First-principles data

[HSE06] m-HfO2, tantalum–yttrium defect pair (TaHf–YHf), charge -1, spin 1/2, about C1 symmetry, nucleus: O with 1 Hf at 2.00 Å, 1 Ta at 2.02 Å and 1 Y at 2.28 Å, 2.02 Å from the atom with the most spin: isotropic part of the ¹⁷O hyperfine tensor = 4.71 MHz, electron–nuclear dipolar coupling constant T for ¹⁷O (A∥ = A_iso + 2T) = -3.79 MHz, ¹⁷O CQ = -1.97 MHz, quadrupolar asymmetry parameter ηQ = 0.72, net spin within the atom's Voronoi cell = 0.039 electrons, s-orbital spin population in the atom's PAW sphere = -0.001 electrons
[r2SCAN on HSE06 geometries] monoclinic ZrO2, rhodium dopant on a zirconium site (RhZr), charge 0, spin 1/2, about C1 symmetry, nucleus: O with 1 Rh at 1.90 Å and 2 Zr at 2.10 to 2.19 Å, 1.9 Å from the atom with the most spin (remark: in a test radical the isotropic part was over 25% off the all-electron value): isotropic part of the ¹⁷O hyperfine tensor = -18.7 MHz, electron–nuclear dipolar coupling constant T for ¹⁷O (A∥ = A_iso + 2T) = -22.8 MHz